First-principles data

m-ZrO₂, Ni_Zr center, charge -1, spin 1/2, about C1 symmetry, nucleus: O with 3 Zr at 2.10 to 2.21 Å and 1 Ni at 2.17 Å, 2.17 Å from the atom with the most spin by r2SCAN on HSE06 geometries (remark: in a test radical the isotropic part was over 25% off the all-electron value) => isotropic ¹⁷O hyperfine constant A_iso -50.0 MHz, axial component of the ¹⁷O hyperfine tensor, (A∥ − A_iso)/2 -11.4 MHz
amorphous indium-zinc oxide (1:1 In:Zn), Zn atom (bonded to 4 O at 1.85 to 2.03 Å), defect-free, quenched sample 7 by HSE06 on r2SCAN geometries (remark: such values missed their lab check; a learned potential made the glass) => ⁶⁷Zn quadrupole coupling C_Q (eQV_zz/h) -26.2 MHz
HfZrO₄ in Pc, No. 7, Ga_Hf-Si_Hf, polar orthorhombic phase, Hf and Zr in alternate (001) planes, charge 0, spin 1/2, about C1 symmetry, nucleus: Zr with 7 O at 2.01 to 2.39 Å, 2.39 Å from the atom with the most spin by HSE06 hybrid DFT (remark: a lower, rearranged state exists; the isotropic part is numerically unsure by about 3 MHz; the isotropic part lacks core polarization) => smallest-magnitude principal value of the ⁹¹Zr hyperfine tensor 2.84 MHz, ⁹¹Zr hyperfine interaction tensor eigenvalue of second-largest magnitude 3.76 MHz, A(⁹¹Zr) principal value (largest in magnitude) 3.99 MHz
Aurivillius-phase Bi2O9SrTa2 in Cmc21, Ir substituting for Bi by G0W0 from r2SCAN + r2SCAN relaxation energies (remark: spin-orbit coupling matters here, and is left out; less sure for a partly filled d or f shell; the carriers may be the host's own; a charge may not be stable; the host's gap is unsure; not converged with the cell's size; not checked against measurements) => E(4+/3+) - E_VBM 1.04 eV
beta-Ga2O3 in C2/m, Ir on Ga's site, charge +1, spin 1/2, on the Ga site with 6 O at a mean 2.00 Å, about Cs symmetry, nucleus: Ga with 6 O at 1.91 to 2.14 Å, 3.13 Å from the atom with the most spin, mean of 2 alike by HSE06 hybrid DFT => e²qQ/h for ⁶⁹Ga 11.1 MHz, electric field gradient asymmetry parameter 0.63, Voronoi atomic spin population ρ 0.002 electrons, s-orbital spin population in the atom's PAW sphere 0.001 electrons, spin-up minus spin-down p occupation in the atom's PAW sphere 0.001 electrons
2H-MoS₂ (P63/mmc) with a substitutional Br_S density of 7.7×10²⁰ cm⁻³ (2.08% of the S sublattice), bulk layered crystal, periodic array of neutral dopants, at the undoped r2SCAN+rVV10 lattice, site symmetry 3m, no spin-orbit coupling by HSE06 on r2SCAN+rVV10 geometries (remark: not checked against measurements; another form is close in energy, and other methods may prefer it; its carriers are neither clearly free nor bound) => calculated Eg(doped) − Eg(undoped), taken between host-like band edges -0.017 eV
aqueous GeH₂(GeH₃)-H + NH₂O⁻ reaction (Ge–H scission in a cluster model of Ge), 3 further explicit waters, etchant at 1 mol/L, associative path by ωB97M-V/SMD//B3LYP-D4 (remark: this method missed its lab check; the change with temperature is unreliable; ωB97M-V's barriers for Ge and SiGe are far above those from measured etch rates) => Gibbs free energy of activation ΔG‡ at 80 °C for the greatest climb from the reactants or any previously reached minimum 128.8 kJ/mol, per-bond log10 TST rate (rate in s⁻¹) for 1 M etchant at T = 80 °C -6.2
(112̄0) 4H-SiC with a nitrided SiO₂ dielectric, O atom (bonded to 2 Si at 1.59 to 1.74 Å with an angle of 128°; 2.2 Å from the defect's centre; 4.0 Å into the amorphous SiO2 from the interface) at interstitial H (charge -1; 3.5 Å into the amorphous SiO2 from the interface) in a stack by HSE06 hybrid DFT (remark: one small model of the interface) => ground-state intrinsic atomic orbital charge q_IAO of O -0.92 e
GaN, Mg_Ga-P_N, charge 0, spin 1/2, about C3v symmetry, nucleus: Ga with 4 N at 1.93 to 1.98 Å, 4.92 Å from the atom with the most spin, mean of 3 alike by PBEsol on HSE06 geometries => e²qQ/h for ⁶⁹Ga 8.63 MHz, Voronoi atomic spin population ρ 0.005 electrons
amorphous InGaZnO_x (In/Ga/Zn molar ratio 10/1/1), O atom (bonded to 4 In; 2.94 Å from the defect) at an O vacancy holding one H (charge +1; as H on metal; the missing O was bonded to 4 In; nearest metals In at 2.0 Å, In at 2.5 Å, In at 2.6 Å, In at 3.4 Å and In at 4.2 Å) by LAK on r2SCAN geometries (remark: such values missed their lab check; a learned potential made the glass) => ¹⁷O NMR quadrupolar coupling parameter C_Q -3.99 MHz
GaAl₃P₄ in P4̄3m, No. 215, Cu_Al center, an ordered alloy, in the growth that favours it most, with chemical potentials relative to the elements of -0.08 eV for Cu and -1.28 eV for Al by r2SCAN with HSE06 band edges + a polaron self-interaction correction (remark: not checked against measurements) => charge-state -1 formation energy (EF at the VB maximum) 2.58 eV, formation energy with the Fermi level at midgap 1.43 eV
gaseous i-C3F7CN, name: heptafluoroisobutyronitrile by G0W0@ωB97X-D3(BJ)//ωB97X-D3(BJ) => IE of occupied level 1, numbered from the top with degenerate levels merged 13.7 eV, IE of occupied level 2, numbered from the top with degenerate levels merged 14.1 eV, IE of occupied level 3, numbered from the top with degenerate levels merged 14.5 eV, IE of occupied level 4, numbered from the top with degenerate levels merged 15.0 eV, IE of occupied level 5, numbered from the top with degenerate levels merged 15.7 eV, IE of occupied level 6, numbered from the top with degenerate levels merged 16.4 eV
the aqueous cleavage of the Ge-Si bond of GeH(OH)2-SiH3 (a cluster model of SiGe) by F⁻ with NH4⁺, 3 further explicit waters, etchant at 1 mol/L, its parts already together, associative path by ωB97M-V/C-PCM//B3LYP-D4 (remark: this method missed its lab check; ωB97M-V's barriers for Ge and SiGe are far above those from measured etch rates) => Gibbs free energy of activation ΔG‡ at 25 °C for the greatest climb from the reactants or any previously reached minimum 131.1 kJ/mol, log10 of the Eyring rate constant per bond (s⁻¹) at 25 °C and 1 M preassociated etchant -10.2
gaseous Fe(CO)2(NCMe), name: (acetonitrile)dicarbonyliron by ωB97M-V//ωB97X-D3(BJ) (remark: not checked against measurements; spin-contaminated) => AEA 1.47 eV
HfSi2 in Cmcm, free-standing 1.48 nm diameter [100] nanowire, 39 atoms per repeat, as Hf13Si26, 300 K, current along the wire by PBEsol on rescaled r2SCAN geometries (remark: not checked against measurements; partly reconstructed from the ideal cut; very sensitive to the Fermi level) => Sharvin conductance at a Fermi-level offset of -0.2 eV 5.02 G₀, Sharvin conductance at a Fermi-level offset of -0.1 eV 4.08 G₀, Sharvin conductance at a Fermi-level offset of +0.1 eV 5.85 G₀, Sharvin conductance at a Fermi-level offset of +0.2 eV 6.07 G₀
rock salt AlN with Li on 4.17% of the cation sites and Ta on 4.17% of the cation sites, stress-free, one quasi-random Al44Li2Ta2N48 cell by r2SCAN+rVV10 => effective coordination number around Al 5.9, average bond length of Al 2.020 angstrom, effective coordination number around Ta 5.8, average bond length of Ta 2.054 angstrom, effective coordination number around Li 5.8, average bond length of Li 2.121 angstrom
an extra Co atom in amorphous GeSe, Fermi level at mid-gap by PBEsol on r2SCAN geometries (remark: not checked against measurements; a learned potential made the glass; charge or spin leaves the guest in some cells) => energetically favoured charge state 1 e
C–H activation step 1,3-CHD(ad) → c-CH₂CHCHCHCHCH(ad) + H(ad) on platinum (111), chd: 1,3-cyclohexadiene by non-spin-polarized r2SCAN+rVV10//rev-vdW-DF2 (remark: the same calculation in rev-vdW-DF2 missed its lab check; these minima needn't be the lowest) => forward energy barrier measured from the nearest reactant-side minimum along the reaction path 0.598 eV, reverse activation barrier from the local minimum immediately after the transition state 0.974 eV
C in Fd-3m, Ti on C's site at the 90° Shockley partial, Burgers vector 1/6⟨112⟩, line along ⟨110⟩, glide plane (111), core structure: glide set, with the double-period reconstruction, one defect per 10.1 Å of line by HSE06 on r2SCAN geometries (remark: not checked against measurements) => equilibrium charge state q at the dislocation core for EF = E_VBM + Eg/2 0.00 e, lowest-formation-energy charge state in the bulk crystal, EF at midgap 0.00 e, ε(0/-2) − E_VBM,bulk at the core 3.35 eV, 0/-1 charge-state transition energy in the bulk crystal, away from the dislocation, referenced to the bulk valence band edge 4.20 eV
surface reaction CH₃C(CH₃)O(ads) + O(ads) → CH₃C(CH₂)O(ads) + OH(ads) on W(110) by r2SCAN+rVV10//rev-vdW-DF2 (remark: the same calculation in rev-vdW-DF2 missed its lab check) => activation energy relative to the separately adsorbed reactants 1.36 eV
ZnO, V_Zn-Hᵢ, net spin 1 μB at charge 0 and 0 μB at charge -1 by r2SCAN meta-GGA (remark: depends on the cell's size; this method missed its lab check) => E(0/−) - E_VBM 0.21 eV, E_CBM - E(0/−) 1.05 eV
aqueous-phase Zn–O bond scission by HF in the Zn(OH)(H₂O)₂–OGa(OH)₂(H₂O) cluster model of In-, Ga-, Zn- or Sn-based oxides (IGZO, ITO, etc.), 3 further explicit waters, etchant at 1 mol/L, a path on which the metal first binds the new group by PBE0-D3(BJ)/SMD//B3LYP-D4 (remark: this method missed its lab check; includes the metal's uptake of water; the metal may hold too few waters; forms with a further bridge, which can be much lower, were left out) => ΔG(separated reactants → reactant complex) at 25 °C -33.6 kJ/mol, Gibbs energy with respect to the infinitely separated reactants of the intermediate with the bond intact and a new group other than water coordinated to the metal at 25 °C -27.8 kJ/mol, free energy of the second transition state (Zn–O bond breaking) relative to the isolated reactants at 25 °C -1.3 kJ/mol, ΔG(separated reactants → product complex) at 25 °C -22.3 kJ/mol
Al(CH₃)₂Cl* ⟶ Al(CH₃)Cl* + CH₃* on Al/Co-terminated CoAl(110) with a CH₂CHCH₂ areal density of 3.3 per nm², 0.91 nm² cell by harmonic transition-state theory on RPBE//rev-vdW-DF2 (remark: the barrier may be too high, as the path starts above the reactants' lowest state; the saddle has no imaginary mode on a rigid slab; may be too fast, as any rise to the separated fragments isn't counted) => log10 of the reactive sticking coefficient at 300 °C, neglecting site blocking by the layer -15.4
SiCl₃F* on Si/Ti-terminated Ti₅Si₃(0001) by RPBE//rev-vdW-DF2 (remark: the same calculation in rev-vdW-DF2 missed its lab check on binding energies; the program warned about an electronic state) => harmonic-oscillator adsorption free energy at 10 Pa, 200 °C 0.24 eV, harmonic-oscillator adsorption free energy at 10 Pa, 300 °C 0.49 eV, harmonic-oscillator adsorption free energy at 10 Pa, 400 °C 0.74 eV